DFT results

Formula; Space group; Theory; W–neighbour distance averaged over the 5 closest atoms [Å]
W3VO8; Cm; GGA-PBEsol; 1.959